{"formula": "Cu9 Ni3 Sr1", "sg": "No. 12", "xc": "r²SCAN", "imaginary part of the dielectric constant due to interband transitions at 0.5 eV": 82, "imaginary part of the dielectric constant due to interband transitions at 0.75 eV": 57, "imaginary part of the dielectric constant due to interband transitions at 1 eV": 40, "imaginary part of the dielectric constant due to interband transitions at 1.25 eV": 26, "imaginary part of the dielectric constant due to interband transitions at 1.5 eV": 22, "imaginary part of the dielectric constant due to interband transitions at 2 eV": 17}
{"formula": "La3 S8 Y4", "sg": "No. 12", "xc": "r²SCAN", "imaginary part of the dielectric constant due to interband transitions at 0.5 eV": 11, "imaginary part of the dielectric constant due to interband transitions at 0.75 eV": 7.1, "imaginary part of the dielectric constant due to interband transitions at 1 eV": 6.0, "imaginary part of the dielectric constant due to interband transitions at 1.25 eV": 2.7, "imaginary part of the dielectric constant due to interband transitions at 1.5 eV": 1.5, "imaginary part of the dielectric constant due to interband transitions at 2 eV": 1.6}
{"formula": "Mg2RhZn6", "sg": "P42/mnm", "xc": "r²SCAN", "imaginary part of the dielectric constant due to interband transitions at 3 eV": 14, "imaginary part of the dielectric constant due to interband transitions at 5 eV": 4.6}
{"formula": "La2 Sc1 Te6 Y3", "sg": "No. 12", "xc": "r2SCAN+rVV10", "imaginary part of the dielectric constant due to interband transitions at 3 eV": 2.8, "imaginary part of the dielectric constant due to interband transitions at 5 eV": 9.5}
{"formula": "Al4 C6 Zr3", "sg": "No. 166", "xc": "r²SCAN", "imaginary part of the dielectric constant due to interband transitions at 0.5 eV": 12, "imaginary part of the dielectric constant due to interband transitions at 0.75 eV": 7.9, "imaginary part of the dielectric constant due to interband transitions at 1 eV": 12, "imaginary part of the dielectric constant due to interband transitions at 1.25 eV": 15, "imaginary part of the dielectric constant due to interband transitions at 1.5 eV": 16, "imaginary part of the dielectric constant due to interband transitions at 2 eV": 6.3}
{"formula": "Ba3Au4Zn2", "sg": "C2/m", "xc": "r²SCAN", "imaginary part of the dielectric constant due to interband transitions at 0.5 eV": 42, "imaginary part of the dielectric constant due to interband transitions at 0.75 eV": 19, "imaginary part of the dielectric constant due to interband transitions at 1 eV": 20, "imaginary part of the dielectric constant due to interband transitions at 1.25 eV": 19, "imaginary part of the dielectric constant due to interband transitions at 1.5 eV": 16, "imaginary part of the dielectric constant due to interband transitions at 2 eV": 11}
{"formula": "Hf2 N1 Pd1 Ti1", "sg": "No. 123", "xc": "r²SCAN", "imaginary part of the dielectric constant due to interband transitions at 0.5 eV": 27, "imaginary part of the dielectric constant due to interband transitions at 0.75 eV": 26, "imaginary part of the dielectric constant due to interband transitions at 1 eV": 24, "imaginary part of the dielectric constant due to interband transitions at 1.25 eV": 23, "imaginary part of the dielectric constant due to interband transitions at 1.5 eV": 22, "imaginary part of the dielectric constant due to interband transitions at 2 eV": 17}
{"formula": "Au1 N2 Ti3", "sg": "No. 194", "xc": "r²SCAN", "imaginary part of the dielectric constant due to interband transitions at 3 eV": 8.4, "imaginary part of the dielectric constant due to interband transitions at 5 eV": 8.5}
{"formula": "Ag1 Cu1 Sc2", "sg": "No. 225", "xc": "r²SCAN", "imaginary part of the dielectric constant due to interband transitions at 3 eV": 8.3, "imaginary part of the dielectric constant due to interband transitions at 5 eV": 7.8}
{"formula": "Ag1 In2 Sc1", "sg": "No. 123", "xc": "r²SCAN", "imaginary part of the dielectric constant due to interband transitions at 0.5 eV": 29, "imaginary part of the dielectric constant due to interband transitions at 0.75 eV": 34, "imaginary part of the dielectric constant due to interband transitions at 1 eV": 24, "imaginary part of the dielectric constant due to interband transitions at 1.25 eV": 21, "imaginary part of the dielectric constant due to interband transitions at 1.5 eV": 19, "imaginary part of the dielectric constant due to interband transitions at 2 eV": 21}
{"formula": "Sr2AgGa3Al4", "sg": "P-4m2", "xc": "r²SCAN", "imaginary part of the dielectric constant due to interband transitions at 3 eV": 21, "imaginary part of the dielectric constant due to interband transitions at 5 eV": 5.0}
{"formula": "Sr2Pt4SnGe3", "sg": "P-4m2", "xc": "r²SCAN", "imaginary part of the dielectric constant due to interband transitions at 0.5 eV": 49, "imaginary part of the dielectric constant due to interband transitions at 0.75 eV": 38, "imaginary part of the dielectric constant due to interband transitions at 1 eV": 41, "imaginary part of the dielectric constant due to interband transitions at 1.25 eV": 27, "imaginary part of the dielectric constant due to interband transitions at 1.5 eV": 23, "imaginary part of the dielectric constant due to interband transitions at 2 eV": 13}
{"formula": "Si7 Ti4 Zn1", "sg": "No. 119", "xc": "r²SCAN", "imaginary part of the dielectric constant due to interband transitions at 0.5 eV": 55, "imaginary part of the dielectric constant due to interband transitions at 0.75 eV": 28, "imaginary part of the dielectric constant due to interband transitions at 1 eV": 25, "imaginary part of the dielectric constant due to interband transitions at 1.25 eV": 31, "imaginary part of the dielectric constant due to interband transitions at 1.5 eV": 24, "imaginary part of the dielectric constant due to interband transitions at 2 eV": 24}
{"formula": "TaNbW4Mo2", "sg": "P-4m2", "xc": "r²SCAN", "imaginary part of the dielectric constant due to interband transitions at 3 eV": 23, "imaginary part of the dielectric constant due to interband transitions at 5 eV": 24}
{"formula": "Cu4 Hf1 Pt1", "sg": "No. 216", "xc": "r²SCAN", "imaginary part of the dielectric constant due to interband transitions at 3 eV": 14, "imaginary part of the dielectric constant due to interband transitions at 5 eV": 10}
{"formula": "Hf2 In3 Mg3", "sg": "No. 47", "xc": "r²SCAN", "imaginary part of the dielectric constant due to interband transitions at 0.5 eV": 14, "imaginary part of the dielectric constant due to interband transitions at 0.75 eV": 16, "imaginary part of the dielectric constant due to interband transitions at 1 eV": 20, "imaginary part of the dielectric constant due to interband transitions at 1.25 eV": 25, "imaginary part of the dielectric constant due to interband transitions at 1.5 eV": 26, "imaginary part of the dielectric constant due to interband transitions at 2 eV": 25}
{"formula": "bcc La", "xc": "r²SCAN", "imaginary part of the dielectric constant due to interband transitions at 3 eV": 4.9, "imaginary part of the dielectric constant due to interband transitions at 5 eV": 4.6}
{"formula": "Ni1 Pt2 Ti1", "sg": "No. 123", "xc": "r²SCAN", "imaginary part of the dielectric constant due to interband transitions at 0.5 eV": 15, "imaginary part of the dielectric constant due to interband transitions at 0.75 eV": 19, "imaginary part of the dielectric constant due to interband transitions at 1 eV": 39, "imaginary part of the dielectric constant due to interband transitions at 1.25 eV": 38, "imaginary part of the dielectric constant due to interband transitions at 1.5 eV": 36, "imaginary part of the dielectric constant due to interband transitions at 2 eV": 42}
{"formula": "Al5 Mn1 Zr1", "sg": "No. 123", "xc": "r²SCAN", "imaginary part of the dielectric constant due to interband transitions at 0.5 eV": 49, "imaginary part of the dielectric constant due to interband transitions at 0.75 eV": 45, "imaginary part of the dielectric constant due to interband transitions at 1 eV": 41, "imaginary part of the dielectric constant due to interband transitions at 1.25 eV": 33, "imaginary part of the dielectric constant due to interband transitions at 1.5 eV": 32, "imaginary part of the dielectric constant due to interband transitions at 2 eV": 22}
{"formula": "Bi1 La4 Se1 Te2", "sg": "No. 10", "xc": "r2SCAN+rVV10", "imaginary part of the dielectric constant due to interband transitions at 3 eV": 6.4, "imaginary part of the dielectric constant due to interband transitions at 5 eV": 8.8}
{"formula": "Ge1 P1", "sg": "No. 164", "xc": "r2SCAN+rVV10", "imaginary part of the dielectric constant due to interband transitions at 0.5 eV": 0.00, "imaginary part of the dielectric constant due to interband transitions at 0.75 eV": 0.02, "imaginary part of the dielectric constant due to interband transitions at 1 eV": 0.05, "imaginary part of the dielectric constant due to interband transitions at 1.25 eV": 0.20, "imaginary part of the dielectric constant due to interband transitions at 1.5 eV": 0.37, "imaginary part of the dielectric constant due to interband transitions at 2 eV": 4.9}
{"formula": "ordered Ta₀.₅Nb₂.₅C₂", "sg": "No. 12", "xc": "r²SCAN", "imaginary part of the dielectric constant due to interband transitions at 0.5 eV": 55, "imaginary part of the dielectric constant due to interband transitions at 0.75 eV": 39, "imaginary part of the dielectric constant due to interband transitions at 1 eV": 31, "imaginary part of the dielectric constant due to interband transitions at 1.25 eV": 29, "imaginary part of the dielectric constant due to interband transitions at 1.5 eV": 28, "imaginary part of the dielectric constant due to interband transitions at 2 eV": 21}
{"formula": "Ir1 Mn3", "sg": "No. 123", "xc": "r²SCAN", "imaginary part of the dielectric constant due to interband transitions at 0.5 eV": 22, "imaginary part of the dielectric constant due to interband transitions at 0.75 eV": 24, "imaginary part of the dielectric constant due to interband transitions at 1 eV": 19, "imaginary part of the dielectric constant due to interband transitions at 1.25 eV": 26, "imaginary part of the dielectric constant due to interband transitions at 1.5 eV": 40, "imaginary part of the dielectric constant due to interband transitions at 2 eV": 33}
{"formula": "TiCuAs2", "sg": "P4/nmm", "xc": "r²SCAN", "imaginary part of the dielectric constant due to interband transitions at 0.5 eV": 23, "imaginary part of the dielectric constant due to interband transitions at 0.75 eV": 32, "imaginary part of the dielectric constant due to interband transitions at 1 eV": 38, "imaginary part of the dielectric constant due to interband transitions at 1.25 eV": 33, "imaginary part of the dielectric constant due to interband transitions at 1.5 eV": 34, "imaginary part of the dielectric constant due to interband transitions at 2 eV": 24}